Task: estimate the GGA-PBE result for a sheet of W3S4Se2 (space group Cm) (1 layer) (remark: doubtful).
Answer: ionization energy 5.7 eV

Task: estimate the HSE06@PBE result for monoclinic LiYO₂(010) surface (space group P2₁/c) (9.1 Å film).
Answer: ionization energy 5.8 eV

Task: estimate the GGA-PBE result for a neutral missing tellurium atom (3-fold site) in a sheet of Ge1 Sb2 Se2 Te2 (28-atom cell) (remark: doubtful).
Answer: ionization energy 4.7 eV

Task: estimate the HSE result for Ag1 Cl3 Cu2(100) surface (space group I4̄m2) (5.7 Å film).
Answer: ionization energy 6.2 eV

Task: estimate the r²SCAN result for Bi1 Cl1 O2 Sr1(100) surface (space group Cmcm) (11.4 Å film).
Answer: ionization energy 6.1 eV

Task: estimate the DFT-LDA result for the (110) surface of C (space group Fd-3m) (8.8 Å film, hydrogen-capped).
Answer: ionization energy 3.3 eV

Q: What does RPBE give for a nanosheet of Al1 Fe1 P2 S6?
A: The ionization energy is 4.3 eV.

Task: estimate the r2SCAN+rVV10 result for the (100) surface of FeB-type TiSi (space group Pnma) (6.5 Å film).
Answer: ionization energy 3.0 eV

Task: estimate the GGA-PBE result for In1 O3 Sc1(101̄0) surface (space group P6₃/mmc) (9.0 Å film).
Answer: ionization energy 5.6 eV

Task: estimate the HSE06@PBE result for a nanosheet of ordered Na₀.₅Li₀.₅NbBr₆ (space group Pc) (2 layers) (remark: doubtful).
Answer: ionization energy 7.4 eV

Q: What does HSE06@PBE give for the (010) surface of NaLiS2 (space group C2/m) (4.6 Å film)?
A: The ionization energy is 5.9 eV.

Q: What does HSE give for N2 Sc1 Y1(110) surface (space group P4/mmm) (4.7 Å film)?
A: The ionization energy is 3.3 eV.